Calculated properties

| compound | symmetry | theory | formation enthalpy [eV per atom] |
|---|---|---|---|
| Mo2SiO5 | P21/c | r2SCAN | -2.3 |
| SrNiAg | P21/m | r2SCAN | -0.1 |
| Cu4AlTe5 | I-4 | BEEF-vdW | -0.2 |
| Rb3K11(Se3)(PO4)4 | P1 | r2SCAN | -2.2 |
| Cu5FeGa4Rh2O13 | P-6m2 | r²SCAN+U+rVV10 | -1.4 |
| Ti6MnGe | P-6m2 | r2SCAN | -0.2 |
| Ba2Cu2Se3 | C2/m | r2SCAN | -1.4 |
| TiPt3Sb5 | P63/mmc | r²SCAN+rVV10 | -0.3 |
| La3YO6 | P-3m1 | r2SCAN | -3.7 |
| Sr2Ge2Si | P42/mcm | r2SCAN | -0.6 |
| TiSiH | Cmcm | r2SCAN | -0.4 |
| Mn3WN4 | P-43m | r2SCAN | -0.6 |
| IrMoO5 | Cmc21 | r²SCAN+rVV10 | -1.5 |
| AuGeNbO5 | P21/c | r2SCAN | -1.8 |
| AlTiNS2 | P3m1 | r²SCAN+rVV10 | -1.4 |
| SrNi2C2 | Pbam | r2SCAN | 0.0 |